Simulation summary

Mg_Si at the coincidence-site-lattice interface between Si-terminated CoSi2(111) and bilayer graphene, energetically most stable site, solute density 1 per 1.10 nm², commensurate at 3:7 surface cells, rotated through 10.9°, graphene lattice strained by 0.1% and 0.1% | r2SCAN+rVV10 (remark: an idealized interface, with no sites tried inside the graphene) | shortest Mg-C distance from the solute: 2.53 angstrom | shortest Mg-Co distance from the solute: 2.62 angstrom | shortest Mg-Si distance from the solute: 3.17 angstrom | Bader charge of the Mg solute: 1.52 e | site volume of the Mg solute from Voronoi tessellation: 21.3 Å^3